Simulation summary

1. Sr9LaPd4In2 (C2/m), far pair: r2SCAN closest separation of the La atom pair 5.567 Å
2. La2Ti13Se12 (C2/m), far pair: r2SCAN closest separation of the La atom pair 5.422 Å
3. LaZr₇Si₄ (No. 5), middle pair: r2SCAN closest separation of the La atom pair 3.252 Å
4. Ca5LaAg4Ga2 (I4mm), far pair: r2SCAN closest separation of the La atom pair 6.480 Å